{"compound": "Si(001)-(2×1)-Cl surface", "system": "reaction SiH4(g) + Cl* → SiH3* + HCl(g) (exchange with a surface group; the two bonds swap partners) at a surface Ge atom next to Si, 2.36 nm² cell", "method": "r²SCAN+rVV10", "remark": "other bonds change too", "Si-Ge bond length of the newly formed bond in the product [Å]": 2.39}